First-principles data

| Formula | Space group | Case | Functional | Remark | Result |
|---|---|---|---|---|---|
| sodium iron arsenide (NaFeAs) | P4/nmm | (100) slab, thickness t = 7.7 Å | r2SCAN | doubtful: it includes the strain energy of another functional's geometry | surface energy σ 1.2 J/m2 |
| ordered InTe0.25Se0.25S0.5 | P3m1 | - | PBEsol+D3 | doubtful: it includes the strain energy of another functional's geometry | excess enthalpy over a mechanical mixture of P3m1 In2SeS and P3m1 In2TeS 4.445 meV per atom |